Calculated properties

Task: estimate the SevenNet-l3i5 (machine-learned potential) result for CoIr2PdSi4 (Pm).
Answer: ΔHf -0.6 eV/atom

Task: estimate the DFT (r2SCAN) result for CoNiPtSi3 (R3m).
Answer: computed bandgap energy 0.0 eV

Q: What does DFT (PBEsol) give for AgCuSSeSr2Te4Y2 (Cm) ((2,2) superlattice)?
A: The mh* (harmonic average over directions) is 0.295 mₑ.

Q: What does SevenNet-0 (machine-learned potential) give for Sc4CoZnAlGa (R-3m) (2 + 2 superlattice)?
A: The Voigt–Reuss–Hill shear modulus is 19.57 GPa, the Hill Young's modulus EH is 54.15 GPa, the elastic stiffness c11 is 107.7 GPa, the elastic stiffness c12 is 64.35 GPa, the elastic stiffness c13 is 59.12 GPa and the elastic stiffness c33 is 118.0 GPa.

Q: What does DFT-LDA give for AuCd-type MoPt?
A: The N(E) within ~0.4 eV of EF is 0.703 states/eV per atom.

Task: estimate the EAM (force field) result for Ti2W2Co2CuAg (Pm) (1 + 1 superlattice) (remark: doubtful: it relaxed to a cell whose proportions differ from the given one's by over 8%).
Answer: mean atomic volume 15 Å^3/atom

Task: estimate the DFT (r2SCAN) result for Ag2In (Cmcm).
Answer: mean atomic volume 19 Å^3/atom

Task: estimate the SOGGA result for HfRhPdAg (Pmmm).
Answer: N(E) within ~0.4 eV of EF 0.283 states/eV per atom

Q: What does TASK give for Fe6AlGa (Pmmn) (2 + 2 superlattice)?
A: The net magnetic moment μ is 1.9 μB/atom.

Task: estimate the DFT (PBEsol) result for CdTi2C (R-3m).
Answer: N(E) within ~0.4 eV of EF 0.526 states/eV per atom

Q: What does MS2 give for AgMg2Y (F-43m)?
A: The mean atomic volume is 22 Å^3/atom.

Q: What does revTPSS give for IrO4Ru (P21/c) ((1,1) superlattice) (remark: doubtful: it includes the strain energy of another functional's geometry)?
A: The ΔHf is -0.8 eV/atom.